Simulation summary

Task: estimate the PBEsol result for a neutral Au vacancy (next to 12 Au) in CrAu7 (Fm-3m) (32-atom cell).
Answer: average displacement of first-nearest-neighbor atoms away from the defect site -0.058 angstrom and greatest distance moved by any host atom 0.058 angstrom